Q: What does DFT (r2SCAN) give for YRhIrGe2 (space group I-4m2)?
A: The mean net atomic charge of Y from Bader analysis is 1.78 e, the mean net atomic charge of Rh from Bader analysis is -0.63 e, the mean net atomic charge of Ir from Bader analysis is -1.05 e and the mean net atomic charge of Ge from Bader analysis is -0.05 e.

Q: What does hybrid DFT (HSE06) give for Ba3AlAs3 (space group Cmce)?
A: The calculated bandgap is 1.2 eV.

Task: estimate the r²SCAN shifted to the HSE06 gap result for MgZnPtO4 (space group Imma).
Answer: calculated onset–gap separation (E_onset − E_gap) 0.89 eV, photon energy hν at the 10 per micron onset of direct absorption 4.14 eV, direct absorption coefficient at 589 nm 0.00 per μm and ideal solar cell efficiency for a 0.5 μm thick absorber with direct absorption only 0.9 %

Task: estimate the DFT (r2SCAN) result for Tm3Rh3Ga8 (space group Immm).
Answer: imaginary part of the interband dielectric function at 0.5 eV 58, imaginary part of the interband dielectric function at 0.75 eV 43, imaginary part of the interband dielectric function at 1 eV 36, imaginary part of the interband dielectric function at 1.25 eV 26, imaginary part of the interband dielectric function at 1.5 eV 21 and imaginary part of the interband dielectric function at 2 eV 22

Task: estimate the r²SCAN+rVV10 result for Ag5MnCl12 (space group C2/m).
Answer: E_f -0.7 eV atom⁻¹

Q: What does DFT (r2SCAN) give for HfIrPtCu (space group Pmmm)?
A: The minimum Hf–Ir interatomic distance is 2.72 Å and the minimum Pt–Cu interatomic distance is 2.72 Å.

Q: What does DFT (r2SCAN) give for cubic Laves phase NbCr2?
A: The V_zz(Nb) is 0.00 ×10²¹ V/m², the V_zz(Cr) is -1.75 ×10²¹ V/m², the EFG asymmetry parameter η at the Cr site is 0.00, the Cr quadrupolar coupling constant C_Q (absolute value) is 6.33 MHz and the highest ν_NQR(Cr) is 3.17 MHz.

Q: What does r²SCAN with spin–orbit coupling give for Na2TlAgCl6 (space group R3)?
A: The VB spin splitting is 19 meV, the valence-band spin-splitting coefficient α is 0.26 eV Å and the conduction-band spin splitting Δ_c is 0.00 meV.

Q: What does DFT (r2SCAN) give for Ti6FeSb2 (space group P-62m)?
A: The ρλ product along the least favorable axis is 45.7 ×10⁻¹⁶ Ω m² and the degree of spin polarization of the current is 18 %.

Q: What does r²SCAN+rVV10 give for C15H9BrClN2O3Re (space group P-1)?
A: The mean net atomic charge of N from Bader analysis is -1.32 e, the mean net atomic charge of H from Bader analysis is 0.10 e, the mean net atomic charge of Re from Bader analysis is 1.51 e, the mean net atomic charge of C from Bader analysis is 0.32 e, the mean net atomic charge of O from Bader analysis is -1.22 e and the mean net atomic charge of Br from Bader analysis is -0.61 e.

Task: estimate the r²SCAN shifted to the HSE06 gap result for antiferroelectric NaCN (space group Pmmn).
Answer: photon energy hν at the 1 per micron onset of direct absorption 7.09 eV, calculated onset–gap separation (E_onset − E_gap) 0.24 eV, photon energy hν at the 10 per micron onset of direct absorption 7.12 eV, direct absorption coefficient at 589 nm 0.00 per μm and ideal solar cell efficiency for a 0.5 μm thick absorber with direct absorption only 0.0 %

Task: estimate the r²SCAN+rVV10 result for C20S2F14 (space group C2/m).
Answer: mean net atomic charge of C from Bader analysis 0.43 e, mean net atomic charge of S from Bader analysis 0.34 e and mean net atomic charge of F from Bader analysis -0.67 e